SevenNet-0 (machine-learned potential) run on VFe3Mn2Ge2N2 (space group Fmm2) finished: shear modulus (Hill average) = 30.09 GPa, Young's modulus (Hill average) = 84.31 GPa, highest zone-centre vibration of the computed cell = 511.8 cm⁻¹, Poisson's ratio (Hill average) = 0.401, longitudinal speed of sound in a polycrystal = 4.936 km/s, transverse speed of sound in a polycrystal = 2.006 km/s
PET-OMat-S (machine-learned potential) run on CdZn3SeS2Te (space group Imm2) finished: shear modulus (Hill average) = 23.39 GPa, Young's modulus (Hill average) = 61.15 GPa, highest zone-centre vibration of the computed cell = 274.3 cm⁻¹, energy of mixing from CdZn3Se3Te and CdZn3S3Te in the Imm2 structure = 0.233 meV/atom, Poisson's ratio (Hill average) = 0.307, longitudinal speed of sound in a polycrystal = 4.158 km/s
MACE-MPA-0 (machine-learned potential) run on Ba2PbPdO4 (space group I4/mmm) finished: shear modulus (Hill average) = 32.73 GPa, Young's modulus (Hill average) = 85.94 GPa, elastic constant C11 = 172.0 GPa, elastic constant C12 = 81.55 GPa, elastic constant C13 = 38.99 GPa, elastic constant C33 = 86.21 GPa
PBEsol run on CaZr2TeO8 (space group Cmmm) finished: shear modulus (Hill average) = 81.40 GPa, Young's modulus (Hill average) = 211.6 GPa, Poisson's ratio (Hill average) = 0.300